Computed values

According to HSE06, a substitutional fluorine impurity at the oxygen site paired with a substitutional nitrogen impurity at the oxygen site in InGaZnO₄ [P2/m] (Ga and Zn ordered in rows, charge +1, spin 1/2, on the O site with 2 Ga and 2 Zn at a mean 2.03 Å and the O site with 3 In and 1 Zn at a mean 2.12 Å, about Cs symmetry, nucleus: Zn with 4 O at 1.94 to 2.02 Å, 2.57 Å from the atom with the most spin) has a zinc-67 nuclear quadrupole coupling constant (NQCC) of 8.76 MHz, an electric field gradient asymmetry parameter of 0.64, a Voronoi spin population of the atom of 0.015 electrons, an integrated s spin density inside the atomic PAW sphere of -0.003 electrons, a p-orbital spin population in the atom's PAW sphere of -0.002 electrons and a d contribution to the site's PAW-sphere spin magnetisation of 0.014 electrons.
At the PBEsol on HSE06 geometries level, Al on Zn's site next to a vacancy of Zn in wurtzite ZnO [P63mc] (charge +1, spin 1, about Cs symmetry, nucleus: Zn with 4 O at 1.94 to 2.00 Å, 2.0 Å from the atom with the most spin, mean of 2 alike, the lower in isotropic coupling's size of 2 such) shows a zinc-67 nuclear quadrupole coupling constant (NQCC) of 11.4 MHz and a Voronoi spin population of the atom of 0.016 electrons.
According to HSE06, a substitutional zinc impurity at the silicon site in 4H-SiC [P6₃mc] (4H polytype, charge -1, spin 1/2, on the hexagonal site of Si, about Cs symmetry, nucleus: Zn with 4 C at 2.00 to 2.17 Å, part of the defect, 2.17 Å from the atom with the most spin) has a zinc-67 nuclear quadrupole coupling constant (NQCC) of 45.9 MHz, an electric field gradient asymmetry parameter of 0.07, a Voronoi spin population of the atom of 0.075 electrons, an integrated s spin density inside the atomic PAW sphere of -0.007 electrons, a p-orbital spin population in the atom's PAW sphere of 0.045 electrons and a d contribution to the site's PAW-sphere spin magnetisation of 0.032 electrons.
According to PBEsol on HSE06 geometries, Ga on Si's site next to Zn on Si's site in diamond cubic Si [Fd-3m] (charge 0, spin 1/2, about Cs symmetry, nucleus: Zn with 3 Si at 2.32 to 2.40 Å, part of the defect, 2.39 Å from the atom with the most spin) (remark: probably depends on the cell's size) has a zinc-67 nuclear quadrupole coupling constant (NQCC) of 55.3 MHz and a Voronoi spin population of the atom of 0.066 electrons.
According to PBEsol on HSE06 geometries, a substitutional zinc impurity at the gallium site in beta-Ga₂O₃ (charge +1, spin 1, on the Ga site with 4 O at a mean 1.84 Å, about Cs symmetry, nucleus: Zn with 4 O at 1.85 to 2.01 Å, part of the defect, 2.01 Å from the atom with the most spin) has a zinc-67 nuclear quadrupole coupling constant (NQCC) of -25.8 MHz and a Voronoi spin population of the atom of 0.028 electrons.
According to DD-PBE0 on HSE06 geometries, a substitutional zinc impurity at the indium site paired with an indium-site vacancy in bixbyite In₂O₃ [Ia3̄] (charge -1, spin 1/2, on the In site with 6 O at a mean 2.18 Å and the In site with 6 O at a mean 2.19 Å, about C1 symmetry, nucleus: Zn with 5 O at 2.04 to 2.17 Å, part of the defect, 2.73 Å from the atom with the most spin) has a zinc-67 nuclear quadrupole coupling constant (NQCC) of 17.0 MHz and a Voronoi spin population of the atom of 0.001 electrons.